DFT results

Crystal	Space group	Theory	Mass per unit volume [g cm⁻³]	E_compound − E_competing phases [meV/atom]	E_coh [eV atom⁻¹]
RbAlAs2	P42/mnm	r2SCAN+rVV10	3.95	12	3.28